[PBEsol+DMFT] MgLaNi2Si2 [P-3m1]: largest lasting moment of a d shell in the paramagnet = 0.046 μB, largest instantaneous moment of a d shell = 0.958 μB, mass enhancement of the quasiparticles = 1.122